First-principles data

BLYP gives cubic K2TiRuC6 in No. 225 (constrained to the K2TiRuO6 lattice) a density of states within about 0.2 eV of the Fermi level of 0.463 states/eV per atom. r2SCAN meta-GGA gives monoclinic V4Cr2N3 in No. 5 (constrained to the Nb2V4N3 lattice) (remark: doubtful) a density of states within about 0.2 eV of the Fermi level of 0.767 states/eV per atom, a spin polarisation near the Fermi level of 25.14 % and a largest spin moment on one atom of 2.243 μB.